DFT results

Compound & Symmetry & System & Method & Result \\
\hline
La2PtAl3 & R-3m & at 1 GPa & DFT-HSE06 & min. optical phonon freq. at Γ (imag. as negative) 83.54 cm^-1 \\
ScCdAg$_{2}$ & P4mm, no. 99 & - & DFT-PBEsol & min. optical phonon freq. at Γ (imag. as negative) 103.2 cm^-1; phonon-limited basal-plane resistivity at 300 K 21.56 micro-ohm cm; e-ph resistivity at 300 K (I ∥ c) 21.27 micro-ohm cm; electron-phonon coupling parameter 0.377; electronic MFP λ$_{e}$ (T = 300 K) 5.947 nm \\
Li$_{4}$MgZn$_{3}$As$_{4}$ & P$\bar{4}$3m, no. 215 & - & PET-MAD-S 1.6 (machine-learned potential) & modulus of rigidity (Hill average) 44.14 GPa; aggregate Young's modulus Y (VRH) 104.5 GPa; maximum zone-centre phonon frequency ω$_{max}$ of the modelled cell 403.2 cm^-1; formation energy referenced to the F$\bar{4}$3m phases of LiMgAs and LiZnAs 12.24 meV atom⁻¹; Poisson's ratio (Hill) 0.183; polycrystalline longitudinal sound velocity 5.161 km s⁻¹ \\
CsLi$_{2}$Sb & Amm2, no. 38 & - & SevenNet-0 (machine-learned potential) & bulk modulus B 17 GPa \\
Pb$_{2}$SiGe$_{3}$ & Cm, no. 8 & at 6 GPa & AM05 & mean atomic volume 25.4 Å³/atom \\
CuPt$_{4}$ & I4/m, no. 87 & - & MACE-MPA-0 (machine-learned potential) & modulus of rigidity (Hill average) 63.52 GPa; aggregate Young's modulus Y (VRH) 174.3 GPa; C$_{11}$ 297.8 GPa; C$_{12}$ 186.3 GPa; C$_{13}$ 199.1 GPa; C$_{33}$ 279.3 GPa \\
YCu$_{3}$Ge & P4mm, no. 99 & - & DFT-PBEsol & min. optical phonon freq. at Γ (imag. as negative) 80.89 cm^-1; phonon-limited basal-plane resistivity at 300 K 20.57 micro-ohm cm; e-ph resistivity at 300 K (I ∥ c) 15.71 micro-ohm cm; electron-phonon coupling parameter 0.479; electronic MFP λ$_{e}$ (T = 300 K) 6.020 nm \\
Ni3Sn4 & C2/m & at 5 GPa & r²SCAN-L & N(E) within ~0.2 eV of E$_{F}$ 0.392 states/eV per atom \\
tetragonal Na2TlAsSe4 & I-42m, no. 121 & - & DD-RSH-CAM & computed smallest direct gap 2.729 eV \\
Mg2Zn2S3Te & P3m1 & at 6 GPa & DFT-HSE06 & ΔV/V$_{0}$ -8.437 % \\
TiWCoCu & Pmmm, no. 47 & +2% uniaxial strain along [001], other dimensions held & DFT-r2SCAN & mean nearest-neighbour distance 2.588 Å; shortest Ti–neighbor distance in the first coordination shell 2.588 Å; longest Ti bond length in the first coordination shell 2.748 Å \\
PdPtAgGa & I4/mmm, no. 139 & - & DFT (LDA) & N(E) within ~0.4 eV of E$_{F}$ 0.277 states/eV per atom \\